ordered Mg₀.₅Cd₀.₅S (R3m, rhombohedral), (11-20)-oriented surface, thickness t = 8.1 Å
functional: r²SCAN
E_vac − E_VBM: 6.41 eV

BaCuGe3 (Fmm2)
functional: BEEF-vdW
density of states N(E) averaged over approximately EF ± 0.4 eV: 0.283 states/eV per atom

Ga₃ZnLa (I4mm, tetragonal), neutral interstitial zinc, 25-atom simulation cell
functional: HSE06
density of states N(E) averaged over approximately EF ± 0.4 eV: 0.249 states/eV per atom

GaNiPdBa (R3m, rhombohedral)
functional: LDA
density of states N(E) averaged over approximately EF ± 0.4 eV: 0.562 states/eV per atom

W2Mo7Pt3 (Pm), Ta substituting for W (site 2 of 2), 1 in 4
functional: r²SCAN
ΔE_sub: -0.55 eV

BaRuIrO6 (P312)
functional: BEEF-vdW
calculated bandgap: 0.00 eV

CsB₃H₈ (cesium octahydrotriborate) (Cmcm, orthorhombic), neutral vacant cesium site, 72-atom simulation cell
functional: HSE06
calculated largest energy gap near the Fermi level: 5.132 eV
calculated energy gap between occupied and unoccupied states: 1.332 eV
net magnetic moment of the simulation cell (spin only): 1 μ_B
largest atomic spin magnetic moment: 0.079 μ_B

Al₃Ga₂CuY₃ (P-62m, hexagonal), (10-10)-oriented surface, thickness t = 17.9 Å
functional: vdW-DF2
remark: doubtful: it includes the strain energy of another functional's geometry
surface energy σ: 0.94 J/m^2

In₂Pd₈La (P-1, triclinic)
functional: r²SCAN
density of states N(E) averaged over approximately EF ± 0.4 eV: 0.397 states/eV per atom

VTaSi (P4/nmm, tetragonal), (100)-oriented surface, thickness t = 8.8 Å
functional: MS0
remark: doubtful: it includes the strain energy of another functional's geometry
surface energy σ: 2.93 J/m^2

beta-Ga2Se3 (Cc), Mo substituting for Ga (site 1 of 2), 1 in 12
functional: PBEsol
remark: doubtful
calculated largest energy gap near the Fermi level: 0.402 eV
lab value: undoped Ga2Se3 (β, Cc): band gap 1.98 eV (300 K, electrical)

CoV₁₅ (Cmmm, orthorhombic)
functional: HSEsol
remark: doubtful: it relaxed to a cell whose proportions differ from the given one's by over 8%
density of states N(E) averaged over approximately EF ± 0.4 eV: 0.887 states/eV per atom

Au₂Ca₂Ba (Cmc2₁, orthorhombic)
functional: PBEsol
density of states N(E) averaged over approximately EF ± 0.4 eV: 0.722 states/eV per atom

CaRuO₃ (calcium ruthenium trioxide) (P6₃22, hexagonal)
functional: N12
K0: 117 GPa

TiCu2Al (Fm-3m), Ag substituting for Al, 1 in 8
functional: r²SCAN
lattice parameter a: 5.989 Å
average distance from the dopant site to its 8 nearest neighbors: 2.651 Å
relative change in volume per atom: 0.443 %

Pt₇MoN₁₆ (P1, triclinic), near configuration
functional: PBEsol
remark: doubtful: the moment doesn't fit the electron count, so bands are partly filled on this k-mesh
net magnetic moment of the simulation cell (spin only): 1.839 μ_B
largest atomic spin magnetic moment: 0.580 μ_B

Ca2BiO4 (I41/amd), Mo substituting for Bi, 1 in 4
functional: r²SCAN
spin polarization near the Fermi level: -41.09 %
largest atomic spin magnetic moment: 0.114 μ_B

SrSbAsO₆ (P312, trigonal), neutral hydrogen interstitial defect, 27-atom cell, μi = μi(pure element)
functional: r²SCAN
E_f: 1.13 eV

PtRh₃ (P6₃/mmc, hexagonal), (0001)-oriented surface, thickness t = 8.8 Å
functional: HSE06
density of states N(E) averaged over approximately EF ± 0.2 eV: 1.377 states/eV per atom

Al₄Ga₂CdLa (P4/mmm, tetragonal)
functional: r²SCAN
average volume per atom: 20.5 A^3/atom

V₂Ti₂ZrN₅ (I4/mmm, tetragonal), (110)-oriented surface, thickness t = 4.2 Å
functional: PBEsol
calculated bandgap: 0.00 eV

CrLiS₂ (C2/m, monoclinic), neutral interstitial lithium, 32-atom simulation cell
functional: rMS-RPBEl
remark: doubtful
net magnetic moment of the simulation cell (spin only): 0.362 μ_B
largest atomic spin magnetic moment: 2.843 μ_B

V₂Nb₂PbO₁₁ (R-3m, rhombohedral)
functional: r²SCAN
absorption edge at α = 10 μm⁻¹: 3.330 eV
589 nm reflectivity: 17.68 %
optical constant n at 589 nm: 2.451
k (589 nm): 0.000
optical constant n at 193 nm: 1.898
k (193 nm): 1.307

ordered Ge₃.₅Si₂.₅C (R3m, rhombohedral), neutral interstitial carbon, 42-atom simulation cell
functional: r²SCAN
greatest distance moved by any host atom: 0.642 Å